First-principles data

Mo diffusion along the coincidence interface of Ru(0001) with β-Si3N4(0001), matched at 25:3 surface cells, rotated by 30°, Si3N4 strained by 2.6% and 2.6% by PBEsol (remark: the same calculation in r2SCAN missed its lab check; an idealized interface) => excess energy of Mo on a substitutional site over the most favorable Mo configuration there 0.00 eV, energy difference between the substitutional Mo–vacancy pair on Ru sites and the most stable state of Mo there 1.18 eV, Mo interstitial(cy) energy relative to the Mo ground-state configuration there 1.73 eV